Q: What does DFT-r2SCAN give for CaCrF<sub>6</sub> (calcium chromium fluoride) (R-3m, #166) (with the lattice vectors of SrCrF<sub>6</sub>)?
A: The net spin moment is 0.25 Bohr magnetons per atom.

Q: What does AM05 give for UCuSn intermetallic (P6<sub>3</sub>/mmc, #194) (+3% biaxial strain parallel to (0001), zero out-of-plane strain)?
A: The net spin moment is 0.85 Bohr magnetons per atom.

Q: What does DFT-PBEsol give for vacancy-ordered double perovskite potassium hexabromoosmate?
A: The net spin moment is 0.22 Bohr magnetons per atom.

Q: What does DFT-r2SCAN give for Y3CoAlS7 (P63)?
A: The net spin moment is 0.18 Bohr magnetons per atom.

Task: estimate the SOGGA result for Na<sub>3</sub>PuO<sub>4</sub> (sodium plutonium oxide) (Fmmm, #69) ((001) plane strained biaxially by +1.2%).
Answer: net spin moment 0.38 Bohr magnetons per atom

Q: What does DFT-HSE06 give for MgNi2O3 (Immm)?
A: The net spin moment is 0.67 Bohr magnetons per atom.

Q: What does DFT-PBEsol give for TiVPd<sub>10</sub> intermetallic (C2/m, #12)?
A: The net spin moment is 0.05 Bohr magnetons per atom.

Q: What does DFT-r2SCAN give for Mn<sub>2</sub>Al<sub>3</sub>Ga<sub>3</sub> intermetallic (C222, #21)?
A: The net spin moment is 0.50 Bohr magnetons per atom.

Q: What does DFT-HSE06 give for CoRu5Sn6 (C2/m)?
A: The net spin moment is 0.44 Bohr magnetons per atom.

Q: What does DFT-r2SCAN give for PbIrF<sub>6</sub> (lead iridium fluoride) (R-3, #148)?
A: The net spin moment is 0.12 Bohr magnetons per atom.

Task: estimate the DFT-PBEsol result for MnAl<sub>3</sub> intermetallic (P4<sub>2</sub>/mnm, #136) (+1.6% biaxial strain parallel to (001), zero out-of-plane strain).
Answer: net spin moment 0.25 Bohr magnetons per atom

Q: What does DFT-HSE06 give for CrCo<sub>3</sub>Sb<sub>4</sub> (chromium cobalt antimonide) (P-3m1, #164) (ferromagnetic alignment)?
A: The net spin moment is 0.76 Bohr magnetons per atom.

Task: estimate the DFT-PBEsol result for Fe<sub>3</sub>Co<sub>3</sub>Pd<sub>2</sub> intermetallic (P4mm, #99) (under 9 GPa pressure).
Answer: net spin moment 1.72 Bohr magnetons per atom

Task: estimate the LAK result for ScMn<sub>2</sub>B<sub>6</sub> (scandium manganese boride) (Immm, #71).
Answer: net spin moment 0.42 Bohr magnetons per atom

Task: estimate the DFT-PBEsol result for Fe<sub>2</sub>Rh<sub>3</sub>Pt<sub>2</sub> intermetallic (C2/m, #12) (with the lattice vectors of Ir<sub>2</sub>Rh<sub>3</sub>Pt<sub>2</sub>).
Answer: net spin moment 1.03 Bohr magnetons per atom

Q: What does DFT (LDA) give for Y<sub>4</sub>FeZn<sub>3</sub> intermetallic (P4/mmm, #123)?
A: The net spin moment is 0.09 Bohr magnetons per atom.

Q: What does DFT-HSE06 give for Sr<sub>3</sub>RuFe<sub>2</sub>O<sub>9</sub> (strontium ruthenium iron oxide) (P-3m1, #164) ((11-20) plane strained biaxially by +1%)?
A: The net spin moment is 0.80 Bohr magnetons per atom.

Task: estimate the PBEsol+SOC result for Lu2FeO4 (I4/mmm).
Answer: net spin moment 0.35 Bohr magnetons per atom

Q: What does DFT-HSE06 give for FePdSb (iron palladium antimonide) (P4/nmm, #129) (ferromagnetic alignment)?
A: The net spin moment is 1.07 Bohr magnetons per atom.

Task: estimate the DFT-PBEsol result for Sc<sub>6</sub>CoNi intermetallic (Pmmm, #47) (+2.4% uniaxial deformation along [010], cell otherwise fixed).
Answer: net spin moment 0.09 Bohr magnetons per atom

Task: estimate the r²SCAN+rVV10 result for W2VSnS8 (Imm2).
Answer: net spin moment 0.10 Bohr magnetons per atom

Q: What does DFT-PBEsol give for Mn6Te5S (R3) (+0.8% uniaxial strain along [11-20])?
A: The net spin moment is 0.00 Bohr magnetons per atom.

Q: What does TM give for Cu2MoCl6 (R-3)?
A: The net spin moment is 0.22 Bohr magnetons per atom.

Q: What does DFT-PBEsol give for CoAl<sub>6</sub> intermetallic (R-3m, #166)?
A: The net spin moment is 0.06 Bohr magnetons per atom.

Task: estimate the DFT-r2SCAN result for GdCr<sub>4</sub>C<sub>4</sub> (gadolinium chromium carbide) (I4/m, #87) (remark: doubtful).
Answer: net spin moment 1.19 Bohr magnetons per atom

Task: estimate the DFT-PBEsol result for AuCo<sub>2</sub>Sn<sub>2</sub> intermetallic (Pmma, #51) (with the lattice vectors of CuCo<sub>2</sub>Sn<sub>2</sub>).
Answer: net spin moment 0.07 Bohr magnetons per atom

Task: estimate the DFT-r2SCAN result for Co<sub>3</sub>Ag<sub>4</sub>Cu intermetallic (P2/m, #10) ((001) plane strained biaxially by +1.5%).
Answer: net spin moment 0.72 Bohr magnetons per atom

Task: estimate the DFT-HSE06 result for NaSr<sub>2</sub>Fe<sub>2</sub>N<sub>3</sub> (sodium strontium iron nitride) (C2/c, #15).
Answer: net spin moment 0.00 Bohr magnetons per atom

Task: estimate the DFT-HSE06 result for Ni<sub>5</sub>LiP (nickel lithium phosphide) (P4/mmm, #123) (uniaxially strained by +3% along [110]) (remark: doubtful: the cells may be in different spin or electronic states, so their differences needn't come from the stated change).
Answer: net spin moment 0.17 Bohr magnetons per atom

Task: estimate the DFT (LDA) result for Mn3Si (Fm-3m) (-1% uniaxial strain along [111]).
Answer: net spin moment 0.36 Bohr magnetons per atom

Q: What does DFT-HSE06 give for IrCo<sub>5</sub>Ag<sub>2</sub> intermetallic (Amm2, #38) (uniaxially strained by -1% along [001])?
A: The net spin moment is 1.43 Bohr magnetons per atom.

Task: estimate the DFT-HSE06 result for Mn<sub>2</sub>GeCl<sub>6</sub> (C2/m, #12) (ferromagnetic alignment).
Answer: net spin moment 1.11 Bohr magnetons per atom